DFT results

[r2SCAN+rVV10] AlTeY3 (C2/m, #12): mean Bader charge (Y) = 1.30 e, mean Bader charge (Al) = -2.19 e, mean Bader charge (Te) = -1.72 e
[r2SCAN meta-GGA] O8PtRb3Tl3 (R-3m, #166): mean Bader charge (Rb) = 0.85 e, mean Bader charge (Tl) = 1.48 e, mean Bader charge (Pt) = 1.60 e, mean Bader charge (O) = -1.07 e